Simulation summary

Compound & Space group & System & Method & Result \\
\hline
YNbO4 & P2/c & (010) surface plane, 5.4 Å thick & DFT-PBEsol & mean distance to the nearest neighbour 1.901 Å; distance between the film's outermost nuclei 4.622 Å; shortest distance between two atoms 1.838 Å \\
CoPtNiAl & R3m & (11-20) surface plane, 6.7 Å thick & DFT-PBEsol & mean distance to the nearest neighbour 2.392 Å; distance between the film's outermost nuclei 5.788 Å; shortest distance between two atoms 2.298 Å \\
Na2Fe2OSe2 & I4/mmm & (100) surface, 8.0 Å film & DFT-PBEsol & mean distance to the nearest neighbour 2.305 Å; distance between the film's outermost nuclei 6.265 Å; shortest distance between two atoms 1.976 Å \\
YMnSiN & - & (100)-oriented film, slab thickness of about 7 Å, indexed in the ordered cell, Mn atoms nearest the surface replaced with Co & DFT-PBEsol & mean distance to the nearest neighbour 2.030 Å; height between the outermost atoms 5.860 Å; distance from a replaced site to the nearest atom of the rest of the film 2.276 Å \\
Hf4ZrCo5 & P4/mmm & (110) surface plane, 8.8 Å thick & DFT-PBEsol & mean distance to the nearest neighbour 2.566 Å; distance between the film's outermost nuclei 6.788 Å; shortest distance between two atoms 2.486 Å \\
Hf2Nb2CN2 & Imm2 & (010) surface plane, 8.9 Å thick & DFT-r2SCAN & mean distance to the nearest neighbour 2.160 Å; distance between the film's outermost nuclei 7.094 Å; shortest distance between two atoms 2.078 Å \\
CoPdSn2 & P-3m1 & (10-10) surface, 3.4 Å film & DFT-PBEsol & mean distance to the nearest neighbour 2.516 Å; distance between the film's outermost nuclei 1.775 Å; shortest distance between two atoms 2.488 Å \\
MnHgSe2 & R-3m & (11-20) surface plane, 5.0 Å thick & DFT-r2SCAN & mean distance to the nearest neighbour 2.640 Å; distance between the film's outermost nuclei 3.852 Å; shortest distance between two atoms 2.368 Å \\